Simulation summary

When the etch step (*Ge)SiCl3 → *GeCl + SiCl2(g) (SiCl2 leaving; once the site has reacted with 2 Cl2; Ge in place of two of the site's Si neighbours) on Si(100)-(2×1) passivated with one Cl per dimer atom (two per dimer) (in-plane supercell area: 1.18 nm2) is calculated with transition-state theory on ωB97M-V//r2SCAN+rVV10 (remark: r2SCAN+rVV10 missed its lab check on barriers; includes the strain of a crowded layer), the log10 of the first-order rate constant k (s⁻¹) for crossing the barrier at 25 °C is -10.4, the log10 of the first-order rate constant k (s⁻¹) for crossing the barrier at 250 °C is -0.3 and the log10 of the first-order rate constant k (s⁻¹) for crossing the barrier at 600 °C is 5.1. When the reaction Si-H* + ZnEt2 → Si-ZnEt* + C2H6 (ligand exchange on a hydrogen-ended surface) on H/Si0.5Ge0.5(100)-(2×1) with 1 H on every dimer atom (1.22 nm² simulation cell) is calculated with transition-state theory on ωB97M-V//r2SCAN+rVV10 (remark: not checked against measurements; one random arrangement of the alloy), the common logarithm of the rate constant in s⁻¹ for the adsorbed reactant to cross the barrier at 100 °C is -9.3, the common logarithm of the rate constant in s⁻¹ for the adsorbed reactant to cross the barrier at 200 °C is -4.6, the common logarithm of the rate constant in s⁻¹ for the adsorbed reactant to cross the barrier at 300 °C is -1.5 and the common logarithm of the rate constant in s⁻¹ for the adsorbed reactant to cross the barrier at 400 °C is 0.6. We ran transition-state theory on HSE06-D3(BJ)//r2SCAN+rVV10 with a CCSD(T) cluster correction on the etch step (*O)3SiF + HF(g) + iPrOH(g) → (*O)2SiF2 + *OH + CH3(CH(CH3)(OH))(g) (HF breaking the Si-O back bond, with iPrOH as the proton's relay) on α-cristobalite SiO2(101) with 4.9 single silanols per nm² (1.63 nm² cell) (remark: r2SCAN+rVV10 missed its lab check on barriers; a higher saddle may lie on the way; a lower path may exist; the products lie above the transition state) and found that its log10 of the rate constant in s⁻¹ for passage from the adsorbed state through the TS at 25 °C is -15.5, its log10 of the rate constant in s⁻¹ for passage from the adsorbed state through the TS at 250 °C is -3.8 and its log10 of the rate constant in s⁻¹ for passage from the adsorbed state through the TS at 600 °C is 2.5. When the reaction SiH2Cl* + H* → SiH2* + HCl(g) (elimination from an adsorbed fragment; the group's Cl leaves with the other site's H) at neighbouring atoms of two dimers in one row (Ge-SiH2Cl and Ge-H) on hydrogen-passivated (2×1) reconstruction of the germanium (001) surface, outside the reaction site (2.56 nm² simulation cell) is calculated with transition-state theory on rev-vdW-DF2//r2SCAN+rVV10 (remark: not checked against measurements; the products lie above the transition state), the common logarithm of the rate constant in s⁻¹ for going from the path's initial state over the barrier at 300 °C is -6.2, the common logarithm of the rate constant in s⁻¹ for going from the path's initial state over the barrier at 400 °C is -3.2 and the common logarithm of the rate constant in s⁻¹ for going from the path's initial state over the barrier at 500 °C is -1.1. We ran transition-state theory on rev-vdW-DF2//r2SCAN+rVV10 on the reaction O-H* + AlMe2(OiPr) → O-AlMe(OiPr)* + CH4 (first ligand exchange) on hydroxyl-terminated α-Al2O3(0001), 15.3 bridging OH per nm² (1.37 nm² simulation cell) (remark: r2SCAN+rVV10 missed its lab check on barriers) and found that its common logarithm of the rate constant in s⁻¹ for the adsorbed reactant to cross the barrier at 100 °C is 3.8, its common logarithm of the rate constant in s⁻¹ for the adsorbed reactant to cross the barrier at 200 °C is 5.6, its common logarithm of the rate constant in s⁻¹ for the adsorbed reactant to cross the barrier at 300 °C is 6.8 and its common logarithm of the rate constant in s⁻¹ for the adsorbed reactant to cross the barrier at 400 °C is 7.6. We ran transition-state theory on rev-vdW-DF2//r2SCAN+rVV10 on the reaction O-GaMe2* + H2O → O-GaMe(OH)* + CH4 (co-reactant's ligand exchange; following O-H* + GaMe3 → O-GaMe2* + CH4; the grafted Ga is bonded to one O and one OH of the surface) on hydroxylated rutile SnO2(110), with 4.7 terminal OH and 4.7 bridging OH per nm² (1.29 nm² cell) (remark: r2SCAN+rVV10 missed its lab check on barriers; sensitive to the slab's thickness) and found that its common logarithm of the rate constant in s⁻¹ for the adsorbed reactant to cross the barrier at 300 °C is 3.4 and its common logarithm of the rate constant in s⁻¹ for the adsorbed reactant to cross the barrier at 400 °C is 4.9. We ran transition-state theory on r2SCAN+rVV10 on the reaction Cl* + H* → HCl(g) (recombinative desorption) at neighbouring atoms of two dimers in one row (Si-Cl and Si-H) on otherwise clean Si(001)-(2×1) with one subsurface C atom directly below the reaction site (2.36 nm² simulation cell) (remark: this method missed its lab check on barriers; a bare dimer is flat rather than buckled in some state; a state with two lone dangling bonds may have a lower, spin-polarized form; the products lie above the transition state) and found that its base-10 logarithm of the barrier-crossing rate constant in s⁻¹ at 400 °C is -7.4, its base-10 logarithm of the barrier-crossing rate constant in s⁻¹ at 600 °C is -2.6, its base-10 logarithm of the barrier-crossing rate constant in s⁻¹ at 800 °C is 0.4 and its base-10 logarithm of the barrier-crossing rate constant in s⁻¹ at 1000 °C is 2.4. When the reaction N-H* + AlMe2(OiPr) → N-AlMe(OiPr)* + CH4 (first ligand exchange) on (0001) surface of β-Si3N4 covered by 6.0 NH2 and 6.0 NH per nm² (1.50 nm² simulation cell) is calculated with transition-state theory on r2SCAN+rVV10 (remark: this method missed its lab check on barriers), the common logarithm of the rate constant in s⁻¹ for the adsorbed reactant to cross the barrier at 100 °C is -4.3, the common logarithm of the rate constant in s⁻¹ for the adsorbed reactant to cross the barrier at 200 °C is -0.7, the common logarithm of the rate constant in s⁻¹ for the adsorbed reactant to cross the barrier at 300 °C is 1.7 and the common logarithm of the rate constant in s⁻¹ for the adsorbed reactant to cross the barrier at 400 °C is 3.4.